Computed values

| crystal | symmetry | case | method | remark | result | observed |
|---|---|---|---|---|---|---|
| ZnNi₂Sb | Fm3̄m | constrained to the MgNi₂Sb lattice | GGA-PBEsol | without LO-TO splitting | maximum zone-center phonon frequency (no LO-TO splitting) 158 cm-1 | - |
| ScGa₂AlN₄ | P4̄m2 | -3% (110) biaxial strain, out-of-plane dimension fixed | GGA-PBEsol | - | calculated bandgap energy 2.51 eV | - |
| double perovskite MgLa₂GeO₆ | - | [112̄0] axis strained uniaxially by +1% | LDA | doubtful: the cells may differ in a second way, such as a distortion that only some of them made, so their differences needn't come from the stated change | energy relative to the unstrained structure 0.322 meV atom⁻¹ | - |
| Sr₅MgSe₅S | Cm | - | r²SCAN | - | average ε_∞ 4.829; orientationally averaged refractive index in the long-wavelength limit 2.197 | - |
| Zr₂CuP | Amm2 | - | r2SCAN+rVV10 | - | cell volume per atom 17.0 Å³ per atom | - |
| Sr₃CoO₆ | C2/m | - | LDA | - | net spin moment 0.30 Bohr magnetons per atom | - |
| TiAl₂Si | I4/mmm | - | SevenNet-l3i5 (machine-learned potential) | - | G_VRH 30.32 GPa; Young's modulus E in the Hill approximation 83.19 GPa; elastic stiffness constant C11 159.6 GPa; elastic stiffness constant C12 151.8 GPa; elastic stiffness constant C13 49.40 GPa; elastic stiffness constant C33 171.9 GPa | - |
| Ti2NiSi | P4/mmm | - | r²SCAN | - | density of states within about 0.2 eV of the Fermi energy 1.052 states/eV per atom; mean magnitude of the group velocity on the Fermi surface 2.810 10⁵ m/s | - |
| SrCO₃ | R3m | [0001] axis strained uniaxially by +0.75% | HSE | - | average lateral strain -0.105 % | - |
| HgNi | Pm-3m | - | HISS | - | calculated bandgap energy 0.00 eV | - |
| Cr₅Ta | P6/mmm | - | GGA-PBEsol | - | mass density 9.486 g/cm³; avg. NN distance r_NN 2.442 angstrom; unit-cell edge length a 4.726 angstrom; c-axis length 3.990 angstrom; mean bond length between the Cr site and its 12 nearest neighbours 2.604 angstrom | - |
| Sn₄PbS₂Se₃ | Imm2 | pressurized to 2 GPa | LDA | - | cell volume per atom 24.1 Å³ per atom | - |
| BeO | F-43m | - | AFQMC | - | cohesive energy 6.169 eV atom⁻¹ | BeO (P63mc): cohesive energy 1172 kJ/mol (heats of formation) |
| Ba₄SeTe₃ | Pmmm | -2.4% (001) biaxial strain, out-of-plane dimension fixed | GGA-PBEsol | - | energy relative to the unstrained structure 12.19 meV atom⁻¹; mean in-plane normal stress in the tension-positive convention -2.145 GPa | - |
| Al₆PAs₅ | C222 | - | PBEsol+D3 | - | CBM effective mass 0.30 m_0 | - |
| HfTi₂Pt₄Bi₄ | I4̄2m | - | LDA | - | calculated bandgap energy 0.30 eV | - |
| CuAl₃P₂S₂ | P4̄m2 | - | AK13 | - | CBM effective mass 0.54 m_0 | - |
| Ru₃Sn₂Si | Cmmm | - | MS0 | - | cell volume per atom 15.0 Å³ per atom | - |
| Sn₂SiGeO₈ | I4̄m2 | - | HISS | - | CBM effective mass 0.30 m_0 | - |
| HfPt₅ | Cmmm | - | rev-vdW-DF2 | - | enthalpy of formation -0.77 eV atom⁻¹ | - |
| MgPd2In | Fm-3m | - | rVV10 | - | enthalpy of formation -0.63 eV atom⁻¹ | - |
| LaCoAl5 | P4/mmm | at 3 GPa | HSE | - | calculated bandgap energy 0.00 eV | - |
| Pb₅Se₄Te | Immm | - | GGA-PBEsol | - | G_VRH 28.79 GPa; Young's modulus E in the Hill approximation 72.79 GPa; Poisson's ratio (Voigt–Reuss–Hill average) 0.264; speed of sound (longitudinal, polycrystalline) 3.280 km s⁻¹; transverse elastic wave velocity in the polycrystal 1.857 km s⁻¹ | - |
| Ba4ZnBi5 | C2/m | - | PET-MAD-S 1.6 (machine-learned potential) | - | enthalpy of formation -0.88 eV atom⁻¹ | - |